Computed values

Task: estimate the rev-vdW-DF2 result for an ordered monolayer of the phosphonic acid C8H19O3P (R-PO(OH)2 → RPO3H* + H*, R = octyl, H* on a surface anion) on bare wurtzite ZnO(10-10) (remark: not checked against measurements; a small difference, which magnifies errors; at one density or more, protons moved, so the layer isn't quite the equation's product).
Answer: ΔE_rxn per additional molecule for a coverage change from 2.39 to 2.98 nm⁻² (exothermic if negative) -3.9 eV

Q: What does ωB97M-V//r2SCAN+rVV10 give for an inhibitor layer of pentanenitrile (bound by BuCN + H* → C5H10N*) on amorphous HfO2 with 6.7×10¹⁴ OH/cm² (in-plane cell area 1.19 nm²) (remark: r2SCAN+rVV10 missed its lab check on layers' densities and losses; one patch of a glass that a learned potential made; this layer may not form)?
A: The reaction energy per molecule for raising the grafting density from 0 to 0.8 nm⁻² is -1.27 eV, the reaction energy per molecule for raising the grafting density from 0.8 to 1.7 nm⁻² is -1.44 eV, the reaction energy per molecule for raising the grafting density from 1.7 to 2.5 nm⁻² is -1.20 eV, the reaction energy per molecule for raising the grafting density from 2.5 to 3.3 nm⁻² is -1.22 eV and the reaction energy per molecule for raising the grafting density from 3.3 to 4.2 nm⁻² is -0.74 eV.

Q: What does r2SCAN+rVV10 give for an inhibitor layer of 1,3-diisopropylimidazol-2-ylidene (bound by IiPr → C9H15N2* + ½ H2) on pristine Ru(0001) (in-plane cell area 1.57 nm²) (remark: this method missed its lab check on layers' densities and losses; its electronic state is in doubt)?
A: The reaction energy per molecule for raising the grafting density from 1.9 to 2.5 nm⁻² is 0.89 eV.

Q: What does rev-vdW-DF2 give for an ordered monolayer of the thiol C18H38S (R-SH → RS* + ½ H2, R = octadecyl) on bare TiN(100) (remark: not checked against measurements; a small difference, which magnifies errors)?
A: The ΔE_rxn per additional molecule for a coverage change from 3.20 to 3.74 nm⁻² (exothermic if negative) is -2.1 eV and the ΔE_rxn per additional molecule for a coverage change from 3.74 to 4.48 nm⁻² (exothermic if negative) is -3.3 eV.

Q: What does rev-vdW-DF2//r2SCAN+rVV10 give for an inhibitor layer of FC6H4NH2 (bound by FC6H4NH2 + OH* → C6H5NF* + H2O) on amorphous SiO2 with 4.1×10¹⁴ OH/cm² (in-plane cell area 1.45 nm²) (remark: r2SCAN+rVV10 missed its lab check on layers' densities and losses; one patch of a glass that a learned potential made; the full layer is unfavourable at 200 °C and 100 Pa; the slab has a lower form; this layer may not form)?
A: The reaction energy per molecule for raising the grafting density from 2.8 to 3.4 nm⁻² is 0.29 eV and the reaction energy per molecule for raising the grafting density from 3.4 to 4.1 nm⁻² is 0.91 eV.

Task: estimate the rev-vdW-DF2//r2SCAN+rVV10 result for an inhibitor layer of ethanethiol (bound by EtSH → C2H5S* + ½ H2) on pristine Mo(110) (in-plane cell area 1.54 nm²) (remark: r2SCAN+rVV10 missed its lab check on layers' densities and losses).
Answer: reaction energy per molecule for raising the grafting density from 0 to 0.7 nm⁻² -2.68 eV, reaction energy per molecule for raising the grafting density from 0.7 to 1.3 nm⁻² -2.62 eV, reaction energy per molecule for raising the grafting density from 1.3 to 2.6 nm⁻² -2.57 eV, reaction energy per molecule for raising the grafting density from 2.6 to 3.3 nm⁻² -2.46 eV, reaction energy per molecule for raising the grafting density from 3.3 to 4.6 nm⁻² -2.35 eV and reaction energy per molecule for raising the grafting density from 4.6 to 5.2 nm⁻² -1.99 eV

Q: What does rev-vdW-DF2 give for an ordered monolayer of the carboxylic acid C13H23F3O2 (R-COOH → RCOO* + H*, R = 12,12,12-trifluorododecyl, H* on a surface anion) on pristine α-Al2O3(0001) (remark: not checked against measurements; a small difference, which magnifies errors)?
A: The ΔE_rxn per additional molecule for a coverage change from 2.56 to 3.41 nm⁻² (exothermic if negative) is -3.9 eV.

Task: estimate the rev-vdW-DF2 result for an ordered monolayer of the amine C18H39N (R-NH2 → RNH2*, R = octadecyl) on bare monoclinic ZrO2(-111) (remark: not checked against measurements; a small difference, which magnifies errors).
Answer: ΔE_rxn per additional molecule for a coverage change from 2.25 to 4.51 nm⁻² (exothermic if negative) -2.0 eV

Q: What does rev-vdW-DF2 give for an ordered monolayer of the thiol C11H25NS (R-SH → RS* + ½ H2, R = 11-aminoundecyl) on clean gold (111) surface (remark: not checked against measurements; without the metal adatoms that real thiolates bind; without the herringbone reconstruction; a small difference, which magnifies errors)?
A: The ΔE_rxn per additional molecule for a coverage change from 3.92 to 4.58 nm⁻² (exothermic if negative) is -1.6 eV and the ΔE_rxn per additional molecule for a coverage change from 4.58 to 5.49 nm⁻² (exothermic if negative) is -0.7 eV.

Q: What does rev-vdW-DF2//r2SCAN+rVV10 give for an inhibitor layer of tris(dimethylamino)(methyl)silane (bound by SiMe(NMe2)3 → SiC7H20N3* + ½ H2) on pristine Cu(111) (in-plane cell area 1.48 nm²) (remark: r2SCAN+rVV10 missed its lab check on layers' densities and losses; this layer may not form)?
A: The reaction energy per molecule for raising the grafting density from 0 to 0.7 nm⁻² is 0.24 eV and the reaction energy per molecule for raising the grafting density from 0.7 to 1.3 nm⁻² is -0.34 eV.

Task: estimate the rev-vdW-DF2//r2SCAN+rVV10 result for an inhibitor layer of butanethiol (bound by BuSH → C4H9S* + H*) on bare TiSi2(001) in the C54 phase (in-plane cell area 1.57 nm²) (remark: r2SCAN+rVV10 missed its lab check on layers' densities and losses; the slab has a lower form).
Answer: reaction energy per molecule for raising the grafting density from 0 to 0.6 nm⁻² -2.06 eV, reaction energy per molecule for raising the grafting density from 0.6 to 1.3 nm⁻² -2.15 eV, reaction energy per molecule for raising the grafting density from 1.3 to 1.9 nm⁻² -2.14 eV, reaction energy per molecule for raising the grafting density from 1.9 to 2.6 nm⁻² -1.93 eV, reaction energy per molecule for raising the grafting density from 2.6 to 3.2 nm⁻² -1.79 eV and reaction energy per molecule for raising the grafting density from 3.2 to 3.8 nm⁻² -1.76 eV

Q: What does optB88-vdW on rev-vdW-DF2 geometries give for an ordered monolayer of the thiol C12H10S (R-SH → RS* + H*, R = biphenyl-4-yl, H* on a surface anion) on bare anatase TiO2(101) (remark: not checked against measurements; a small difference, which magnifies errors; at one density or more, protons moved, so the layer isn't quite the equation's product)?
A: The ΔE_rxn per additional molecule for a coverage change from 2.58 to 3.45 nm⁻² (exothermic if negative) is -1.4 eV and the ΔE_rxn per additional molecule for a coverage change from 3.45 to 5.17 nm⁻² (exothermic if negative) is -0.3 eV.

Task: estimate the optB88-vdW on rev-vdW-DF2 geometries result for an ordered monolayer of the thiol C12H10S (R-SH → RS* + ½ H2, R = biphenyl-4-yl) on clean platinum (111) surface (remark: not checked against measurements; a small difference, which magnifies errors).
Answer: ΔE_rxn per additional molecule for a coverage change from 3.75 to 4.28 nm⁻² (exothermic if negative) -1.4 eV and ΔE_rxn per additional molecule for a coverage change from 4.28 to 5.00 nm⁻² (exothermic if negative) 0.1 eV

Q: What does BEEF-vdW on rev-vdW-DF2 geometries give for an ordered monolayer of the alkyne C14H26 (R-C≡CH → RCC* + ½ H2, R = dodecyl) on clean tungsten (110) surface (remark: not checked against measurements; a small difference, which magnifies errors)?
A: The ΔE_rxn per additional molecule for a coverage change from 3.54 to 4.04 nm⁻² (exothermic if negative) is -3.9 eV and the ΔE_rxn per additional molecule for a coverage change from 4.04 to 4.72 nm⁻² (exothermic if negative) is -3.2 eV.

Task: estimate the BEEF-vdW on rev-vdW-DF2 geometries result for an ordered monolayer of the sulfonic acid C6H6O3S (R-SO3H → RSO3* + H*, R = phenyl, H* on a surface anion) on bare monoclinic WO3(001) substrate (remark: not checked against measurements; a small difference, which magnifies errors; at one density or more, protons moved, so the layer isn't quite the equation's product).
Answer: ΔE_rxn per additional molecule for a coverage change from 1.84 to 3.69 nm⁻² (exothermic if negative) -0.9 eV